Calculated properties

MoC in P-6m2, hexagonal, Ti diffusion by exchange with a vacancy, on Mo's site, paired with a vacancy of Mo by PBEsol on r2SCAN geometries (remark: not checked against measurements) -> solute-vacancy binding energy (positive if they attract) 0.28 eV
WC in P-6m2, hexagonal, Ca diffusion by exchange with a vacancy, on W's site, paired with a vacancy of W by RPBE on r2SCAN geometries (remark: not checked against measurements; may not be converged with the cell's size) -> solute-vacancy binding energy (positive if they attract) 1.53 eV
Mo2C in Pbcn, orthorhombic, Mn diffusion by exchange with a vacancy, on Mo's site, paired with a vacancy of Mo, axes a < c < b by optB86b-vdW on r2SCAN geometries (remark: not checked against measurements) -> solute-vacancy binding energy (positive if they attract) 0.19 eV
ZrB2 in P6/mmm, hexagonal, Be diffusion by exchange with a vacancy, on Zr's site, paired with a vacancy of Zr by PBEsol on r2SCAN geometries (remark: not checked against measurements; may not be converged with the cell's size) -> solute-vacancy binding energy (positive if they attract) 0.03 eV
NbAl3 in I4/mmm, tetragonal, W diffusion by exchange with a vacancy, starting from W on Al's site and a vacancy of Al, whose lowest pair has W moved to Nb's site by PBEsol on r2SCAN geometries (remark: not checked against measurements; the host rearranges differently round the pair and the lone vacancy) -> solute-vacancy binding energy (positive if they attract) 0.67 eV